Formula	Space group	System	Functional	Remark	Result
gaseous Pt(allyl)2	-	name: bis(allyl)platinum	binary-encounter-Bethe (BEB) theory on Hartree-Fock orbitals with an ωB97M-V threshold	not checked against measurements; Hartree-Fock's electronic state may differ from DFT's	Maxwellian-averaged ionization rate coefficient at an electron temperature of 2 eV 8.5e-16 m³/s; Maxwellian-averaged ionization rate coefficient at an electron temperature of 3 eV 5.5e-15 m³/s; Maxwellian-averaged ionization rate coefficient at an electron temperature of 5 eV 3.1e-14 m³/s; Maxwellian-averaged ionization rate coefficient at an electron temperature of 10 eV 1.5e-13 m³/s
gaseous SiHClI	-	name: chloroiodosilyl radical	ωB97X-D3(BJ)	-	zero-point vibrational energy (ZPVE) 0.289 eV
a Si dangling bond (backed by three O) with added S near the interface of SiO2 on Si(001)	-	3.1 Å into the amorphous SiO2 from interface 1	HISS	one site in one model; shallow levels aren't counted; a lower structure may be missing	ground-state charge state in the p-type limit (E_F at the Si VBM) 0.00 e; defect charge state with the Fermi level at the Si conduction band edge -1 e
amorphous Si3N4 surface with 4.3 NH2 and 4.3 NH groups per nm²	-	Cl atom (no bond to the surface; accepting 3 H bonds from N) of reacted HCl (split into Cl (with no bond to the surface) and H (on N)), adsorbed at a surface density of 0.86 × 10¹⁴ per cm²	r²SCAN ΔSCF on r²SCAN+rVV10 geometries	its lab check passed, but had no case like this; one small patch, and a learned potential made the glass; the surface is metastable, as it has a lower form; other products may be lower	Cl 2p3/2 XPS binding energy referred to the vacuum level of the surface before adsorption and calibrated to a single measured peak 200.86 eV
a-Al2O3 slab with 7.2 surface OH per nm²	-	tricarbonyl(trimethylenemethane)ruthenium adsorbed on a full inhibitor layer of acetylacetone (enol) (bound by Hacac + OH* → C5H7O2* + H2O; 3.6 per nm²), supercell area of 1.11 nm²	transition-state theory on HSE06-D3(BJ)//r²SCAN+rVV10	not checked against measurements; one patch of a glass that a learned potential made; the slab has a lower form; with estimated vibrations	log10 k_des (k_des in s⁻¹) for desorption of the intact molecule at 150 °C 12.0
the reaction cyclo[C(CH3)CH2CH2CH2CH]* → cyclo[C(CH3)CH2CH2CHCH]* + H* on Ru(0001)	-	-	harmonic transition-state theory on r²SCAN+rVV10//rev-vdW-DF2	the same calculation in rev-vdW-DF2 missed its lab check on barriers	log10(k_f/s⁻¹) at 200 °C 11.2; log10(k_f/s⁻¹) at 300 °C 11.6; log10(k_f/s⁻¹) at 400 °C 11.8; log10(k_rev/s⁻¹) at 300 °C, per site at unit coverages 6.5; log10 of the reactive sticking coefficient at 300 °C 0.0
the reaction SiBr3Cl* → SiBr3* + Cl* on Si-terminated tetragonal MoSi2(112)	-	-	RPBE//rev-vdW-DF2	not checked against measurements	reaction energy with each species adsorbed separately -1.46 eV
cubic scandia	-	oxygen divacancy, most stable configuration of each charge state	r2SCAN	the supercell may bias an open shell's anisotropy; not checked against measurements	minimum principal component of the elastic dipole tensor, charge state -1, Fermi level at the valence band maximum (positive for expansion) -0.2 eV; intermediate principal value of the force dipole tensor (elastic dipole, positive for dilation of the crystal) in the -1 charge state, E_F at the valence band top 1.6 eV; largest principal elastic dipole component, q = -1, Fermi level referenced to and set at the VBM (positive sign for lattice dilation) 4.5 eV
aqueous cleavage of the Ge-S bond of Ge(OH)3-SGeH3 (a cluster model of sulfur-passivated germanium) by HF with H3O⁺	-	extra explicit H2O: 3, etchant: 1 mol/L, preassociated, mechanism: associative	r²SCAN-D4/SMD//B3LYP-D4	this method missed its lab check	Gibbs free energy of the reactant complex relative to the separated reactants at 25 °C 13.6 kJ mol⁻¹; free energy of intermediate 1 (adduct) at 25 °C with respect to the separated reactants 36.4 kJ mol⁻¹; Gibbs free energy change from the isolated reactants to the second transition state (hydrogen transfer) at 25 °C 56.6 kJ mol⁻¹; G_rel of intermediate 2 (adduct, 25 °C, reference: reactants at infinite separation) 49.0 kJ mol⁻¹; ΔG_PC relative to isolated reactants (T = 25 °C) 38.1 kJ mol⁻¹
nickel monosilicide	#62	structure type MnP, lattice parameters b < a < c, [001] tensile test under uniaxial stress conditions	r2SCAN	-	deformation energy ΔE at 1% strain in tension 0.5 meV atom⁻¹; deformation energy ΔE at 2.5% strain in tension 3.2 meV atom⁻¹; deformation energy ΔE at 5% strain in tension 12.8 meV atom⁻¹; deformation energy ΔE at 7.5% strain in tension 26.5 meV atom⁻¹; deformation energy ΔE at 10% strain in tension 44.6 meV atom⁻¹; deformation energy ΔE at 12.5% strain in tension 67.1 meV atom⁻¹
neutral C atom interacting with a neutral Zr atom in vacuum	-	head-on impact, CM-frame energies, lowest electronic state obtained	scalar-relativistic r²SCAN	not checked against measurements	distance of closest approach at 1000 eV 0.3971 angstrom; distance of closest approach at 3000 eV 0.2515 angstrom
4H-SiC	P63mc	O on C's site next to P on Si's site, in its lowest form at each charge	r2SCAN	the pair may not be bound; one charge would lose its carrier to a band; not checked against measurements	(3+/2+) defect level above the top of the valence band -0.14 eV; rate of change with pressure of E_T − E_V for the (+3/+2) level 5 meV/GPa; pressure coefficient of the (+3/+2) transition level relative to the conduction band, as depth below the CBM -3 meV/GPa
amorphous InGaZnO4 (cooled at 270 K/ps)	-	Ga atom (bonded to 4 O at 1.81 to 1.94 Å), defect-free, quenched sample 5	HSE06 on r²SCAN geometries	such values missed their lab check; a learned potential made the glass	⁷¹Ga NMR quadrupolar coupling parameter C_Q -25.7 MHz
the reaction CH2* → CH* + H* on Si-terminated TiSi(210) (axes b < c < a)	-	-	harmonic transition-state theory on optB88-vdW//rev-vdW-DF2	the same calculation in rev-vdW-DF2 missed its lab check on barriers	log10(k_f/s⁻¹) at 200 °C 3.7; log10(k_f/s⁻¹) at 300 °C 5.4; log10(k_f/s⁻¹) at 400 °C 6.6; log10(k_rev/s⁻¹) at 300 °C, per site at unit coverages 7.2
H⁻ + F channel in DEA to gaseous HF	-	-	B2GP-PLYP-D3(BJ)//ωB97X-D3(BJ)	not checked against measurements	thermodynamic threshold energy at 0 K 5.17 eV
otherwise H-covered AlN(0001)-(2×2) N-adatom surface	-	reaction Cl* + H* → HCl(g) (recombinative desorption) at an adatom and the nearest rest atom (N-H and Al-Cl), surface supercell of 1.00 nm²	r²SCAN+rVV10	this method missed its lab check on barriers; no saddle was found	energy barrier 4.96 eV
solid W(C3H6N2)(CO)5 (C3H6N2 has SMILES [C-]1=[NH+]CCN1)	-	molecular crystal, sp. gr. P-1, Z(primitive) = 2	PBE0-D4//rev-vdW-DF2	the same calculation in rev-vdW-DF2 missed its lab check on differences between like compounds	sublimation energy at 0 K without ZPE 119.2 kJ mol⁻¹; heat of sublimation at 298 K 113.1 kJ mol⁻¹; D4 dispersion correction to the static sublimation energy 100.4 kJ mol⁻¹
amorphous In-Ga oxide (In:Ga = 1:5)	-	O atom (of those within 4 Å) whose 1s level changes most at an O vacancy holding one H (charge -1; with two electrons trapped on metals)	r2SCAN	such values missed their lab check; a learned potential made the glass; some sites include a lasting rearrangement of the glass; most sites are probably less stable than at charge +1	¹⁷O C_Q magnitude (mean of 6 sites) 4.45 MHz; minimum magnitude of the ¹⁷O quadrupolar coupling constant C_Q over 6 sites 3.27 MHz; max abs(C_Q) of ¹⁷O over 6 sites 6.03 MHz; variability (1 SD) in the magnitude of the ¹⁷O QCC (C_Q) across 6 sites 1.25 MHz
monoclinic hafnia	-	substitutional Sn on the Hf site, neutral defects, 1 × 10²⁰ cm⁻³, directionally averaged	HSE06 (partly with r²SCAN force constants) + T-matrix and Boltzmann transport	the same calculation in r2SCAN missed its lab check; the host's anharmonic force constants fit less well than usual	κ_lat at 300 K with boundary scattering (L = 20 nm) 5.17 W/m·K; κ_lat at 300 K with boundary scattering (L = 100 nm) 7.92 W/m·K; κ_lat at 300 K with boundary scattering (L = 1000 nm) 10.9 W/m·K
tetragonal ZrO2 (P42/nmc) whose cation sites are 12.5% Gd and 6.25% Ti and whose O sites are 3.12% vacant for charge compensation	-	unstressed, disorder represented by a single Zr26Gd4Ti2O62 quasirandom cell	r²SCAN+rVV10	the tetragonal cell is distorted, and is tetragonal only on average; the cell is held, and may deform if free	mean Born charge of gadolinium 4.08 e; mean Born charge of zirconium 5.42 e; mean Born charge of titanium 5.13 e; mean Born charge of oxygen -2.70 e
formation of CH3CH2C* and H* from CH3CH2CH* on the Mo/N-terminated β-Mo2N(001) slab	-	-	rev-vdW-DF2	-	C-H bond length in the transition state (breaking bond) 1.43 angstrom; rigid-slab imaginary frequency at the first-order saddle point, given as a positive number 596 cm-1; net charge on the adsorbate at the saddle point (Bader partitioning) -0.88 e; change in forward activation energy on including zero-point energy -0.07 eV
gas-phase dissociative electron attachment e⁻ + Hf(OMe)4(OH2) → Hf(OMe)3(OH2) + OCH3⁻	-	-	r²SCAN-D4//ωB97X-D3(BJ)	not checked against measurements	thermodynamic threshold energy at 0 K 3.54 eV
scandium trialuminide	#221	unsupported (110) film with a thickness of 0.43 nm, made, atomic layers: 3, termination: Al on both faces	RPBE on rescaled r²SCAN geometries	functionals differ widely on its moments	DOS at E_F 0.795 states/(eV atom)
the gas-phase dissociative electron attachment e⁻ + Co(O2CH)2 → Co(O2CH)⁻ (rearranged) + O2CH	-	-	ωB97M-V//ωB97X-D3(BJ)	not checked against measurements	thermodynamic threshold energy at 0 K 3.65 eV